First-principles data

- β-Si₃N₄, C replacing Si, in the q = -2 charge state: r²SCAN (remark: such values missed their lab check) initial-state N 1s core-level binding energy shift relative to pristine bulk for an atom 1.5 Å from the defect center (3rd highest value among 3 inequivalent site types at that distance) -1.16 eV, initial-state N 1s core-level shift (ΔBE) from pristine bulk for one atom in the shell 1.5 Å from the defect center, ranked 2nd of the shell's 3 site classes by decreasing value -0.65 eV, N 1s binding energy shift from the defect-free crystal in the initial-state approximation, for one atom 1.5 Å from the defect centre (highest value of 3 site types at this distance) -0.49 eV, initial-state N 1s ΔBE referenced to the defect-free host (1 atom, distance to defect center 2.7 Å, algebraic minimum over 2 nonequivalent sites at that distance) -1.34 eV, initial-state N 1s core-level binding energy shift relative to the pristine crystal for an atom 2.7 Å from the defect center (higher value of 2 inequivalent site types at that distance) -1.21 eV, ΔEB(N 1s) w.r.t. perfect bulk (initial-state approx., 1 atom, 2.8 Å from defect center) -3.39 eV
- Si₂N₂O (space group No. 36), Ti replacing Si, in the q = 0 charge state: r²SCAN (remark: such values missed their lab check) ΔEB(N 1s) w.r.t. perfect bulk (initial-state approx., 1 atom, 3.6 Å from defect center) 0.04 eV, ΔEB(N 1s) w.r.t. perfect bulk (initial-state approx., 1 atom, 5.0 Å from defect center) 0.09 eV